DFT results

Hf2Si2O5N2 in the amorphous state, reaction Hf-N + H2 → Hf-H + H-N of one molecule with one Hf-N bond, at one 2.05 Å bond picked for a low product, with the attacked Hf bonded to 3 N and 3 O, and the leaving N to 1 Si and 2 Hf at angles of 116° and 130° to the bond, at the transition state by r2SCAN+rVV10 (remark: a learned potential made the glass; the attacked bond doesn't fully break) => Bader charge of the attacked Hf 2.53 e, Bader charge of the leaving N -1.88 e, Bader charge of the molecule's attacking H -0.36 e, Bader charge of the transferred H 0.28 e
amorphous HfO2, reaction Hf-O + H2S → Hf-SH + H-O of one molecule with one Hf-O bond, at one 2.08 Å bond picked for a low transition state and for a low product, with the attacked Hf bonded to 6 O, and the leaving O to 3 Hf at angles of 106° and 147° to the bond, at the transition state by r2SCAN+rVV10 (remark: a learned potential made the glass; other bonds change too; the highest of 2 saddles; the attacked bond doesn't fully break; a higher saddle may lie on the way) => Bader charge of the attacked Hf 2.61 e, Bader charge of the leaving O -1.27 e, Bader charge of the molecule's S -0.62 e, Bader charge of the transferred H 0.57 e
La2Hf2O7 in the amorphous state, reaction Hf-O + NH3 → Hf-NH2 + H-O of one molecule with one Hf-O bond, at one 2.03 Å bond picked for a low transition state, with the attacked Hf bonded to 6 O, and the leaving O to 1 Hf and 3 La at angles of 87°, 95° and 96° to the bond, at the transition state by r2SCAN+rVV10 (remark: a learned potential made the glass; other bonds change too; the attacked bond doesn't fully break; a higher saddle may lie on the way) => Bader charge of the attacked Hf 2.59 e, Bader charge of the leaving O -1.37 e, Bader charge of the molecule's N -1.44 e, Bader charge of the transferred H 0.58 e